DFT (r2SCAN) run on a-In-Zn-O (cation ratio In:Zn = 1:2), In atom (bonded to 5 O; 3.22 Å from the defect) at an O vacancy with two H 4.1 and 4.2 Å away (charge 0; as two H on metals; the missing O was bonded to 4 In; the metals nearest to the vacant site are In at 2.3 Å, In at 2.6 Å, In at 2.6 Å, In at 2.8 Å and Zn at 3.0 Å) (remark: not checked against measurements; a learned potential made the glass; with the core hole its sign may differ) finished: In 1s binding energy shift without final-state effects, relative to the In average in the defect-free film = 0.60 eV, initial-state ΔBE(In 1s) vs. the same atom without the defect = 0.05 eV
DFT (r2SCAN) run on amorphous In-Ga-Zn oxide (In:Ga:Zn = 3:2:1), In atom (bonded to 6 O; 2.67 Å from the defect) at interstitial H (charge +1; as a hydroxyl; nearest metals Ga at 2.4 Å, Zn at 2.4 Å, Zn at 2.6 Å, In at 2.6 Å and In at 2.7 Å) (remark: not checked against measurements; a learned potential made the glass; without the cell's charged background, about 0.2 eV higher per unit of positive charge; with the core hole its sign may differ) finished: In 1s binding energy shift without final-state effects, relative to the In average in the defect-free film = -0.14 eV, initial-state ΔBE(In 1s) vs. the same atom without the defect = -0.10 eV
DFT (r2SCAN) run on a-InGaZnO (In:Ga:Zn = 4:1:1), In atom (bonded to 5 O; 2.57 Å from the defect) at interstitial H (charge -1; as a hydroxyl; nearest metals Zn at 2.4 Å, In at 2.6 Å, In at 2.7 Å, In at 3.0 Å and In at 3.3 Å) (remark: not checked against measurements; a learned potential made the glass; metals trap two of the electrons, and in HSE06 such forms are almost never as stable as charge +1; includes a lasting rearrangement of the glass; without the cell's charged background, about 0.2 eV higher per unit of positive charge; with the core hole its sign may differ) finished: In 1s binding energy shift without final-state effects, relative to the In average in the defect-free film = -0.07 eV, initial-state ΔBE(In 1s) vs. the same atom without the defect = 0.10 eV
DFT (r2SCAN) run on a-In-Zn-O (cation ratio In:Zn = 2:1), In atom (neighbours O at 2.15, 2.19, 2.20 and 2.20 Å; H at 1.74 Å; nearest metal Zn at 3.08 Å; 1.74 Å from the defect) at an O vacancy with one H 3.7 Å away (charge -1; as H on metal; the missing O was bonded to 1 In and 2 Zn; the metals nearest to the vacant site are Zn at 1.7 Å, In at 1.8 Å, Zn at 1.8 Å, Zn at 3.0 Å and In at 3.4 Å) (remark: not checked against measurements; a learned potential made the glass; it may ionize in a larger cell; metals trap two of the electrons, and in HSE06 such forms are almost never as stable as charge +1; without the cell's charged background, about 0.2 eV higher per unit of positive charge; with the core hole its sign may differ) finished: In 1s binding energy shift without final-state effects, relative to the In average in the defect-free film = 0.23 eV, initial-state ΔBE(In 1s) vs. the same atom without the defect = 0.13 eV